At the rev-vdW-DF2 level, the band of the bend of OH bonded to Hf (2 modes per cell) at the reacting site before the step Hf-O-H* + Ti(OMe)4 → Hf-O-Ti(OMe)3* + MeOH (earlier: HfCl4 binds at O-H and loses Cl as HCl, then H2O replaces the grafted group's Cl with OH, releasing HCl (three times)) on low-cristobalite SiO2(101) (single-silanol coverage: 4.9 nm⁻²) (cell area 1.6 nm²) (remark: not checked against measurements; less sure, as it couples to atoms that were held) shows an infrared band strength per cell for out-of-plane polarisation of 4.1 km/mol.